At the r²SCAN level, the Cu Σ17(410) GB with S substituted for Cu at the loose site shows a grain boundary excess volume of 0.982 Å and a RA product of 0.766 fΩ m².